Computed values

Compound, Case, Theory, Remark, Ec(Γ) − E_CBM in the undoped host [eV], Change with doping in the energy of the zone-centre valley relative to the conduction band edge [eV], Ec(0.94 of Γ→M) − E_CBM in the undoped host [eV], Shift on doping of the conduction valley located 0.94 of the way from Γ to M relative to the conduction band minimum [eV]
crystalline GaAlAs2 (P-4m2) with 6.8×10²⁰ cm⁻³ of Si impurities at 6.25% Ga-site occupancy, "ordered alloy, periodic array of neutral dopants, at the undoped r2SCAN lattice, no spin-orbit coupling", LAK on r²SCAN geometries, not checked against measurements, 0.143, 0.009, 0.248, 0.036